First-principles data

We ran PBEsol on rescaled r2SCAN geometries on an additional H atom in a-Ru72B28 (averaged over supercells, no ZPE correction) (remark: the same calculation in r2SCAN missed its lab check on diffusion barriers; a learned potential made the glass) and found that its solution energy per atom at the energetically most favourable site, relative to H2(g) is -0.19 eV.
When CO-precovered Mo(110) (9.1 CO per nm²) with adsorbed Mo(CH2CHCH2)4 (slab cell with a surface area of 1.75 nm²) is calculated with rev-vdW-DF2 (remark: includes a transfer of charge that depends on the cell, and is probably overstated), the Bader charge on the adsorbate (net) is 0.54 e, the ΔWF on adsorption is -1.52 eV and the largest harmonic frequency of the adsorbed species is 3173 cm^-1.
We ran r2SCAN with semicore states on an O atom (bonded to 2 In and 1 Ga at 1.81 to 2.12 Å) in a-InGaZnO (In:Ga:Zn = 2:3:1) (quenched structure 4, no defects) (remark: such values missed their lab check; a learned potential made the glass) and found that its ¹⁷O QCC (C_Q) is 4.52 MHz.
When v_O-mediated F_O diffusion in tetragonal ZrSiO4 (zirconium(IV) silicate) (#141) (path: the lowest for long-range travel, charge +1) is calculated with DD-r2SCAN (remark: a rival form or path lies close; not checked against measurements), the lowest principal value of the migration dipole tensor, P_saddle − ⟨P_ground⟩ with the ground state averaged over its orientations (positive when it dilates the lattice) is -5.7 eV, the middle principal value of the elastic dipole difference between the transition state and the orientational average of the ground state, positive for expansion is 0.5 eV and the largest principal value of the saddle-point elastic dipole tensor relative to the orientationally averaged ground-state dipole tensor (positive for lattice expansion) is 9.7 eV.